First-principles data

formula, symmetry, system, method, result
CsGaTe2, C2/c, (010) surface, r2SCAN+rVV10, E_vac − E_VBM 4.47 eV
ordered PbSe₀.₅S₀.₅, R-3m, temperature: 300, Boltzmann equation in r2SCAN+rVV10, directionally averaged lattice thermal conductivity κL at 300 K from the r2SCAN phonon BTE 1.37 W/m-K; minimum principal component of κph(300 K) from the BTE at the r²SCAN level 1.34 W/m-K; anisotropy factor κ_lat(max)/κ_lat(min) at T = 300 K from the BTE with the r2SCAN meta-GGA 1.05; average phonon linewidth-to-frequency ratio at 300 K from the Boltzmann transport equation with r2SCAN 7.63 %; coherence fraction κC/(κP + κC) at 300 K from r2SCAN BTE calculations 17.67 %
PtPbSe₃, Pnma, -, r2SCAN+rVV10, energy relative to competing phases 49 meV atom⁻¹
Hg2Ta3Se6, P3m1, -, r2SCAN+rVV10, atomic volume 23.2 Å^3/atom
AgCsSiTe₃, P2₁3, temperature: 300, r2SCAN+rVV10, lattice contribution to the c-axis thermal conductivity at 300 K from Boltzmann transport theory at the r2SCAN level 0.20 W/m-K
CuTiO₃ (copper titanate), Imm2, -, r2SCAN+U, highest magnetic moment on any atom 0.69 μB; saturation magnetization 0.00 T; energetic preference for ferromagnetism over the lowest-lying alternative ordering -1 meV per magnetic atom
Al₆ZnTi, P4/mmm, spin-orbit: if heavy, DFT-r2SCAN, "r2SCAN resistivity of a square wire of width 8 nm at 300 K, including any spin-orbit correction 25.2 uOhm cm"
HfB2O5, P21/c, temperature: 300, Boltzmann equation in the hybrid HSE06, "direction-averaged lattice thermal conductivity κ_lat at 300 K from the HSE06 phonon BTE 12.90 W/m-K; smallest principal value of the lattice thermal conductivity tensor at 300 K (HSE06) 11.5 W/m-K; κph anisotropy ratio (max/min, 300 K, HSE06-BTE) 1.34; average phonon linewidth as a percentage of frequency at 300 K from a BTE calculation at the HSE06 level 0.86 %; off-diagonal share of the lattice thermal conductivity at 300 K in an HSE06 BTE calculation 3.62 %"